compound & symmetry & case & method & result \\
\hline
CaYIrRh3 & R3m & +3.6% shear strain between [0001] and [1-100] & DFT (r2SCAN) & mean distance to the nearest neighbour 2.775 Å; shortest distance from Ir to its first shell of neighbours 2.603 Å; longest distance from Ir to its first shell of neighbours 2.672 Å \\
orthorhombic Al3VO4Cl4 & Fmm2 & with the lattice vectors of Sc3VO4Cl4 & r2SCAN+D3(BJ) & mean distance to the nearest neighbour 2.105 Å; mean distance from the Al site to its 4 nearest neighbours 1.996 Å \\
tetragonal WMo8 & I4/mmm & +3.6% (100) biaxial strain, out-of-plane dimension fixed & DFT (r2SCAN) & mean distance to the nearest neighbour 2.795 Å; shortest distance from W to its first shell of neighbours 2.795 Å; longest distance from W to its first shell of neighbours 2.795 Å \\
rhombohedral InGa3PAs3 & R3m & uniaxial strain ∥ [1-100]: +3%, transverse dimensions constant & DFT (r2SCAN) & mean distance to the nearest neighbour 2.474 Å; shortest distance from As to its first shell of neighbours 2.452 Å; longest distance from As to its first shell of neighbours 2.588 Å \\
tetragonal ScNaTe2 & P-421m & with the lattice vectors of ScAgTe2 & hybrid DFT (HSE06) & mean distance to the nearest neighbour 2.851 Å; mean distance from the Na site to its 4 nearest neighbours 2.830 Å \\
tetragonal NbAu4 & I4/m & uniaxial strain ∥ [001]: -2.4%, transverse dimensions constant & DFT (r2SCAN) & mean distance to the nearest neighbour 2.847 Å; shortest distance from Au to its first shell of neighbours 2.846 Å; longest distance from Au to its first shell of neighbours 2.936 Å \\
cubic HfPt3 & Pm-3m & with the lattice vectors of VPt3 & DFT (r2SCAN) & mean distance to the nearest neighbour 2.757 Å; mean distance from the Hf site to its 12 nearest neighbours 2.757 Å \\
trigonal CaAg2Te2 & P-3m1 & with the lattice vectors of SrAg2Te2 & hybrid DFT (HSE06) & mean distance to the nearest neighbour 2.982 Å; mean distance from the Ca site to its 6 nearest neighbours 3.273 Å \\